First-principles data

1. intermetallic Mn₃Ga₂ [I4/mmm]: DFT (r2SCAN) formation energy -0.18 eV per atom
2. FeRuAl2 [P4/mmm]: DFT (r2SCAN) formation energy -0.47 eV per atom
3. NaAlGe₂P₄ [I4̄]: hybrid DFT (HSE06) formation energy -0.19 eV per atom
4. palladium hafnium oxide (Pd₂HfO₅) [Imm2]: DFT (r2SCAN) formation energy -1.57 eV per atom
5. intermetallic Sr₂HfZn [P4/mmm]: DFT (r2SCAN) formation energy -0.11 eV per atom
6. manganese iron fluoride (MnFeF₅) [Immm]: r2SCAN+U formation energy -2.74 eV per atom
7. indium molybdenum oxide (In₂MoO₅) [Cc]: DFT (r2SCAN) formation energy -1.85 eV per atom
8. hexagonal Pd₂Ge [P6̄2m]: DFT (PBEsol) formation energy -0.58 eV per atom
9. Ca2Os2O7 [Fd-3m]: hybrid DFT (HSE06) formation energy -1.82 eV per atom
10. C₃Sb₅As [P3̄]: r2SCAN+rVV10 formation energy 0.02 eV per atom
11. MgGeO3 [C2/m]: DFT (r2SCAN) formation energy -2.24 eV per atom; vs experiment: MgGeO3 (phase not stated): formation enthalpy -1208.3 kJ/mol, or -2.5046 eV/atom (298 K)
12. cobalt tantalum sulfide (CoTa₂S₆) [P2₁/m]: r2SCAN+rVV10 formation energy -0.98 eV per atom
13. ZrC₂N₄ [P2₁/c]: r2SCAN+rVV10 formation energy -0.66 eV per atom
14. molybdenum manganese antimonide (MoMnSb₂) [P2₁/m]: r2SCAN+rVV10 formation energy -0.04 eV per atom
15. palladium telluride (Pd₉Te₈) [Fm3̄m]: DFT (r2SCAN) formation energy -0.28 eV per atom
16. intermetallic MnRu₄ [R3̄m]: DFT (r2SCAN) formation energy -0.03 eV per atom
17. barium actinium germanide (BaAcGe₃) [Fmmm]: hybrid DFT (HSE06) formation energy -0.72 eV per atom
18. intermetallic Ti₃V₂Os₃ [R3̄m]: OFR2 formation energy -0.55 eV per atom
19. NiAs-type vanadium monotelluride: HSE06+D3 formation energy -0.96 eV per atom
20. BaNi₂SiO₆ [C2/m]: r2SCAN+U formation energy -2.10 eV per atom
21. NiBSb2 [P21/c]: r2SCAN+rVV10 formation energy -0.06 eV per atom
22. GeSi₂O₂ [P1]: DFT (r2SCAN) formation energy -1.75 eV per atom
23. ordered Ga₀.₂Al₀.₈N [I4̄]: DFT (r2SCAN) formation energy -1.42 eV per atom
24. scandium tungsten arsenide (ScWAs₃) [C2/m]: r2SCAN+rVV10 formation energy -0.36 eV per atom